Simulation summary

At the GGA-PBEsol level, SbGaAlN3 in Cc, #9 shows an average electron effective mass of 0.60 m0.
At the PBE+D3(BJ) level, WSe3 in P4/ncc shows an average electron effective mass of 0.33 m0.
At the LDA level, YSc2In2N5 in R3m, #160 shows an average electron effective mass of 0.34 m0.
According to LDA, B2 CsAu has an average electron effective mass of 0.24 m0.
According to GGA-PBEsol, HfSi2N4 in R3m (-2% biaxial strain in the (11-20) plane) has an average electron effective mass of 0.50 m0.
At the GGA-PBEsol level, Ca2BiTaO6 in Pmm2, #25 shows an average electron effective mass of 2.37 m0.
According to LDA, CsRbPdBr5F in Imm2, #44 has an average electron effective mass of 0.65 m0.
According to revPBE, HfSn2SiO8 in Cmmm, #65 has an average electron effective mass of 0.30 m0.
At the LDA+U level, TiO2 in P4_2/nmc, #137 shows an average electron effective mass of 0.84 m0. In the lab, TiO2 (anatase, I41/amd) shows an electron mass of 1 m_e (single crystal).
According to r²SCAN, B2 CsBr (at p = 1 GPa) has an average electron effective mass of 0.43 m0.
According to GGA-PBE, GeSiN2O in Cc, #9 (biaxial ε_∥ = -1.5%, (001) plane) has an average electron effective mass of 0.43 m0.
According to PBEsol+D3, CSiO4 in I4_1md, #109 (under uniaxial strain of +2.4% in the [110] direction, other dimensions fixed) has an average electron effective mass of 0.49 m0.
According to LDA, ordered Ge0.5Si0.5O2 in C2, #5 (at p = 6 GPa) has an average electron effective mass of 0.53 m0.
At the GLLB-SC level, ZrPtS4 in P2/m, #10 shows an average electron effective mass of 0.41 m0.
At the r2SCAN+rVV10 level, ordered Ba0.5Sr0.5ZrO3 in P4/mmm, #123 (biaxial ε_∥ = -4.5%, (001) plane) shows an average electron effective mass of 0.48 m0.
At the GLLB-SC level, ordered Hf0.5Zr0.5Sn0.5Ge0.5O4 in Pm, #6 (under uniaxial strain of -1.5% in the [001] direction) shows an average electron effective mass of 0.45 m0.